Simulation summary

An Al substitutional on Ti (AlTi) in anatase titanium dioxide (I4_1/amd) (charge +1, spin 1, about Cs symmetry, nucleus: Ti with 6 O at 1.85 to 2.28 Å, 2.06 Å from the atom with the most spin) was studied in HSE06 hybrid DFT (remark: a lower, rearranged state exists), where its isotropic ⁴⁷Ti hyperfine coupling a equals 2.95 MHz, its axial ⁴⁷Ti hyperfine coupling b (A∥ = a + 2b) equals -0.09 MHz, its quadrupole coupling eQVzz/h of ⁴⁷Ti equals 37.2 MHz, its field-gradient asymmetry η equals 0.59, its net spin on the atom (in its Voronoi cell) equals -0.038 electrons and its net s spin on the atom (in its PAW sphere) equals -0.002 electrons.